Rb2Pt(IO3)6 (R-3)
functional: r2SCAN shifted to the HSE06 gap
refractive index n (λ → ∞): 2.05
clamped-ion dielectric permittivity ε(∞): 4.20
n(589 nm): 2.12
birefringence in the long-wavelength limit: 0.054
refractive-index anisotropy at 589 nm: 0.051
ν$_{d}$: 22